Calculated properties

GGA-PBEsol predicts that NiFe (C2/m) has a minimum first-shell coordination distance d_min of Fe of 2.425 Å and a longest center-to-vertex distance in the Fe coordination polyhedron of 2.534 Å.
GGA-PBE predicts that Ba4FeNiO8 (Pc) has a minimum first-shell coordination distance d_min of Fe of 1.763 Å and a longest center-to-vertex distance in the Fe coordination polyhedron of 1.797 Å.
GGA-PBE predicts that Fe3P2O10 (C2/m, No. 12) has a minimum first-shell coordination distance d_min of Fe of 1.864 Å and a longest center-to-vertex distance in the Fe coordination polyhedron of 2.111 Å.
rev-vdW-DF2 predicts that FeNbSe4 (P2/m, No. 10) has a minimum first-shell coordination distance d_min of Fe of 2.428 Å and a longest center-to-vertex distance in the Fe coordination polyhedron of 2.462 Å.
GGA-PBE predicts that Zr2FeSe2S2 (Cm, No. 8) has a minimum first-shell coordination distance d_min of Fe of 2.224 Å and a longest center-to-vertex distance in the Fe coordination polyhedron of 2.468 Å.
GGA-PBE predicts that FeTaO4 (iron(III) tantalate) (P21/c, No. 14) has a minimum first-shell coordination distance d_min of Fe of 2.033 Å and a longest center-to-vertex distance in the Fe coordination polyhedron of 2.065 Å.
rev-vdW-DF2 predicts that FeBN2 (P-3m1) (at 8 GPa) (remark: doubtful) has a minimum first-shell coordination distance d_min of Fe of 1.745 Å and a longest center-to-vertex distance in the Fe coordination polyhedron of 1.745 Å.
GGA-PBE gives FeNiSi2 (P21) a minimum first-shell coordination distance d_min of Fe of 2.286 Å and a longest center-to-vertex distance in the Fe coordination polyhedron of 2.804 Å.
r2SCAN meta-GGA gives NaFeSn2O6 (C2/c, No. 15) (remark: not the ground state) a minimum first-shell coordination distance d_min of Fe of 2.014 Å and a longest center-to-vertex distance in the Fe coordination polyhedron of 2.079 Å.
GGA-PBE predicts that FeNiP (Pm) has a minimum first-shell coordination distance d_min of Fe of 2.154 Å and a longest center-to-vertex distance in the Fe coordination polyhedron of 2.716 Å.
GGA-PBEsol gives Fe5Ni (C2/m, No. 12) a minimum first-shell coordination distance d_min of Fe of 2.427 Å and a longest center-to-vertex distance in the Fe coordination polyhedron of 2.447 Å.
GGA-PBE gives MnFeCo2 (P2/m) a minimum first-shell coordination distance d_min of Fe of 2.446 Å and a longest center-to-vertex distance in the Fe coordination polyhedron of 2.476 Å.
GGA-PBEsol gives zeta phase FeZn13 a minimum first-shell coordination distance d_min of Fe of 2.506 Å and a longest center-to-vertex distance in the Fe coordination polyhedron of 2.552 Å.
GGA-PBEsol predicts that Fe2InP (P21) has a minimum first-shell coordination distance d_min of Fe of 2.157 Å and a longest center-to-vertex distance in the Fe coordination polyhedron of 2.290 Å.
GGA-PBEsol predicts that FeNiB2 (P21/m, No. 11) has a minimum first-shell coordination distance d_min of Fe of 2.073 Å and a longest center-to-vertex distance in the Fe coordination polyhedron of 2.133 Å.
GGA-PBE predicts that Fe2PtNi (P2/m, No. 10) has a minimum first-shell coordination distance d_min of Fe of 2.600 Å and a longest center-to-vertex distance in the Fe coordination polyhedron of 2.663 Å.
DFT-LDA gives MnFe3 (C2/m) a minimum first-shell coordination distance d_min of Fe of 2.391 Å and a longest center-to-vertex distance in the Fe coordination polyhedron of 2.403 Å.
GGA-PBEsol predicts that Mn2Fe2Co (Cm) has a minimum first-shell coordination distance d_min of Fe of 2.412 Å and a longest center-to-vertex distance in the Fe coordination polyhedron of 2.455 Å.